Zn₃In₂S₆ (space group P3m1) by r2SCAN+rVV10 => band center ε_3p − E_VBM of occupied S states -3.69 eV
Ga₂VI₈ (space group C2/m) by r2SCAN+U+rVV10 => band center ε_5p − E_VBM of occupied I states -2.00 eV
CH₂ClI (space group Pna2₁) by r2SCAN+rVV10 => band center ε_3p − E_VBM of occupied Cl states -2.78 eV
Ag₃InTiTe₄ (space group P4̄3m) by r2SCAN+rVV10 => band center ε_3d − E_VBM of occupied Ti states -1.64 eV, 5s orbital population per Te atom (occupied states) 1.8, band center ε_5s − E_VBM of occupied Te states -11.08 eV, 5p orbital population per Te atom (occupied states) 4.6, band center ε_5p − E_VBM of occupied Te states -2.53 eV
TlPmSiS4 (space group P21/m) by r2SCAN+rVV10 => band center ε_3p − E_VBM of occupied S states -1.94 eV
TlICl (space group I4/mmm) by r2SCAN+rVV10 => band center ε_3p − E_VBM of occupied Cl states -2.14 eV
KYHgSe₃ (space group Cmcm) by r2SCAN+rVV10 => band center ε_4p − E_VBM of occupied Se states -1.83 eV
TlH₂SCl (space group Pmma) by r2SCAN+rVV10 => band center ε_3p − E_VBM of occupied S states -3.24 eV, 3p orbital population per Cl atom (occupied states) 5.5, band center ε_3p − E_VBM of occupied Cl states -1.90 eV